HSE06 gives ordered V2In0.5Al0.5C (P-6m2) a computed bandgap of 0.00 eV.